Simulation summary

We ran GGA-PBEsol on ScHf2Rh4Zn [R-3m, no. 166] and found that its lowest Γ-point phonon frequency excluding acoustic modes (imaginary reported as negative) is 83.42 cm^-1.